DFT results

Formula & System & Theory & Remark & d$_{min}$(O–Rh), adsorbate O to surface Rh [Å] & d(O–O) in the adsorbate [Å] \\
\hline
O$_3$ adsorbed on Rh(111) with an O precoverage of 9.9 nm⁻² & 1.01 nm² cell & rev-vdW-DF2 & the layer rearranges into a higher form than its reference, and a lower one may exist; it may split as it lands; the search may have missed a lower arrangement of the layer & 1.98 & 1.41 \\